DFT results

DFT (PBEsol) predicts that half-Heusler NiTiSi has a crystallographic density Dx of 5.331 g/cc, a nearest-neighbor distance averaged over all atoms of 2.388 Å, an a-axis lattice constant of 5.515 Å and a mean Ti-site bond distance (CN = 4) of 2.388 Å. DFT (PBEsol) gives hcp Li (space group #194) (-1.5% uniaxial strain along [0001]) a crystallographic density Dx of 0.575 g/cc. In experiments on unstrained Li (hcp, P63/mmc), the density is 0.544 g/cm³ (78 K, X-ray diffraction).